DFT results

| Formula | System | Theory | Remark | Result |
|---|---|---|---|---|
| amorphous oxide of In and Ga in the atomic ratio 1:5 | Ga atom (neighbours O at 1.82, 1.84 and 1.88 Å; H at 1.59 Å; nearest metal Ga at 2.87 Å; 1.59 Å from the defect) at an O vacancy holding two H (charge +2; as one H on metal and a hydroxyl; the missing O was bonded to 3 Ga; nearest metals Ga at 1.8 Å, Ga at 2.1 Å, Ga at 2.1 Å, Ga at 3.1 Å and Ga at 3.6 Å) | LAK on r2SCAN geometries | such values missed their lab check; a learned potential made the glass | quadrupole coupling C_Q of ⁷¹Ga 17.5 MHz; field-gradient asymmetry η 0.59 |
| amorphous oxide of Ga and Zn in the atomic ratio 1:2 | Ga atom (bonded to 4 O; 2.45 Å from the defect) at an O vacancy holding two H (charge +2; as one H on metal and a hydroxyl; the missing O was bonded to 4 Zn; nearest metals Zn at 1.8 Å, Zn at 1.9 Å, Zn at 2.1 Å, Zn at 2.4 Å and Zn at 3.4 Å) | LAK on r2SCAN geometries | such values missed their lab check; a learned potential made the glass | quadrupole coupling C_Q of ⁷¹Ga 23.9 MHz |